{"formula": "a-SiO₂ surface with OH coverage of 4.1 nm⁻²", "case": "etch step (*O)3SiCl + HF(g) → (*O)2SiClF + *OH (HF breaking the Si-O back bond), Si site with initial Si-O bond lengths of 1.61, 1.63 and 1.64 Å and Si-Cl of 2.01 Å, cleavage of the 1.64 Å bond, 1.45 nm² surface cell", "xc": "r2SCAN+rVV10", "remark": "one patch of a glass that a learned potential made; one site of one small amorphous model; the surface is metastable, as it has a lower form; charges from the smooth valence density", "Bader charge of the reacting O atom at the transition state [e]": -1.56, "Bader charge of the reacting Si atom at the transition state [e]": 3.17, "Bader charge of the reacting F atom at the transition state [e]": -0.79, "Bader charge of the reacting H atom at the transition state [e]": 0.70}